Computed values

Compound	Symmetry	Case	Theory	Remark	Result
Nb8As3P5	Cmm2	neutral vacancy on the P sublattice (V_P) (site 2 of 3), 32-atom supercell	DFT (r2SCAN)	-	density of states within about 0.4 eV of the Fermi energy 0.355 states/eV per atom
ZnLaSi(11-20) slab	P63/mmc	8.3 Å slab	DFT-PBEsol	-	surface energy γ 1.4 J m-2
Cr3Ti2TaP3	Amm2	-	PET-OMat-S (machine-learned potential)	-	mean atomic volume 13 Å^3/atom
V2Ti(110) slab	I4/mmm	6.4 Å slab	r2SCAN+D3(BJ)-ATM	-	theoretical bandgap 0.0 eV
AlCrTi4N2	P-6m2	-	HISS	-	magnetic moment 0.4 μB/atom
GaInSe2	P3m1	2D form, 2-layer	r2SCAN+D3(BJ)	-	CBM effective mass 0.16 m_0
PtTa(101) slab	P4/mmm	4.6 Å slab	hybrid DFT (HSE06)	doubtful	density of states within about 0.2 eV of the Fermi energy 0.721 states/eV per atom
sodium cyanamide (Na2CN2)	C2/m	(100) surface plane, 11.8 Å slab	SOGGA	-	electron affinity χ 1.7 eV
BiCs2F6	Fm-3m	-	HSEsol	doubtful: the average over energy may be far from the value at the Fermi level itself, and can even change the other way	density of states within about 0.2 eV of the Fermi energy 0.523 states/eV per atom
ilmenite nickel titanium oxide	R-3	Sn-on-Ni substitution (Sn_Ni), 12.5% Sn substitution	DFT (r2SCAN)	not the ground state	lattice parameter along the a axis 5.050 Å; cell parameter along the c axis 13.86 Å; mean dopant-site bond length (CN = 6) 2.072 Å; ΔV_atom/V_atom 2.006 %
IrO2	Pa-3	Cd substituting for Ir, 1 in 16	hybrid DFT (HSE06)	doubtful: it includes the strain energy of another functional's geometry	substitution energy 1.0 eV
indium sulphide (In2S3)	Fddd	neutral vacancy on the In sublattice (V_In) (site 2 of 2), 40-atom supercell	DFT (r2SCAN)	-	average outward displacement of the defect's nearest neighbors 0.138 Å; maximum host-atom displacement 0.252 Å
CrF5	C2/c	Cl substituting for F (site 2 of 3), 1 in 30	HISS	-	theoretical gap between the highest occupied and lowest unoccupied levels 2.187 eV; total magnetic moment per cell 6 μ_B; maximum spin magnetic moment on a single atom 1.628 μ_B
hafnium zirconate (HfZrO4)	I41md	Bi-on-Hf substitution (Bi_Hf), substituted fraction x = 1/4	hybrid DFT (HSE06)	-	theoretical widest band gap in the vicinity of the Fermi level 3.343 eV; theoretical gap between the highest occupied and lowest unoccupied levels 1.067 eV; total magnetic moment per cell 1 μ_B; maximum spin magnetic moment on a single atom 0.170 μ_B
Fe9NbTa2	R-3m	neutral vacancy on the Fe sublattice (V_Fe) (site 2 of 3), 36-atom supercell	DFT (r2SCAN)	-	density of states within about 0.4 eV of the Fermi energy 0.815 states/eV per atom; spin polarisation of the electronic states near the Fermi level -0.25 %; total magnetic moment per cell 51.31 μ_B; maximum spin magnetic moment on a single atom 2.634 μ_B
Al4YMg	P-3m1	Sn-on-Mg substitution (Sn_Mg), substituted fraction x = 1/6	TM	-	density of states within about 0.4 eV of the Fermi energy 0.455 states/eV per atom